Calculated properties

A (100)-oriented surface of Cu1 Ga1 Pt2 Sr1 (I-4m2) (8.3 Å thick layer) was studied in r²SCAN, where its work function equals 3.61 eV.
Within vdW-DF-cx, a (0001)-oriented surface of Ag3 Au1 Pt2 (P-3m1) (21.2 Å thick layer) is found to have a work function of 4.91 eV.
A (100)-oriented surface of Co1 La1 Sb2 (P4/nmm) (8.7 Å thick layer) was studied in HSE06 (remark: doubtful), where its work function equals 3.58 eV.
Within LDA, a (001)-oriented surface of Bi1 Ir1 P1 (P2<sub>1</sub>/c) (8.8 Å thick layer) is found to have a work function of 4.75 eV.
Within WC, a (11-20)-oriented surface of WC-type hafnium monosulfide (11.7 Å thick layer) is found to have a work function of 3.73 eV.
A (110) film of InSb (about 8 Å thick, with As for the outermost Sb) was studied in WC, where its work function equals 4.71 eV.
The (100) surface of SrAuZn2Sn (I4mm) (4.4 Å film) was studied in PBEsol, where its work function equals 3.38 eV.
Within WC, a (110)-oriented surface of Ni5 Ti3 (P4/mmm) (4.3 Å thick layer) is found to have a work function of 3.77 eV.